Computed values

When a sheet of ZrMo2Se4Te2 in Cm (1 layer) is calculated with HSE06+D3(BJ) (remark: doubtful), the E_vac − E_VBM is 5.25 eV.
We ran DFT-HSE06 on the Mn_Zr defect in Zr2Si in I4/mcm (1 out of 16) (remark: doubtful: it includes the strain energy of another functional's geometry) and found that its substitution energy is 2.03 eV.
When the (11-20) face of ZnMn2O6 in P-31m (9.6 Å thick layer) is calculated with DFT-r2SCAN, the surface energy is 1.05 J/m^2.
When the Hf_Ir defect in A15 IrMo3 (1 out of 8) is calculated with DFT-r2SCAN, the substitution energy is 0.58 eV.
We ran DFT-HSE06 on the (110) face of Hg2SeTe in I-42d (6.7 Å thick layer) and found that its calculated Eg is 1.37 eV.
When AuCo8 in I4/mmm is calculated with DFT-PBEsol (remark: without LO-TO splitting), the maximum zone-center phonon frequency (no LO-TO splitting) is 294 cm⁻¹.
We ran r²SCAN+D3(BJ) on the (010) face of Cu2GeS2Se in Imm2 (22.4 Å thick layer) and found that its conduction band minimum below the vacuum level is 4.63 eV.
When BiInMn2O6 in R3 is calculated with r²SCAN-L, the largest atomic spin magnetic moment is 4.117 μ_B.